First-principles data

## MgTiO3 (0001) [R-3]/K3As (0001) [P63/mmc] interface
r2SCAN+rVV10 results
separation work: 0.98 J m⁻²
closest atomic contact across the interface: 2.43 Å
interface dipole potential: 0.07 eV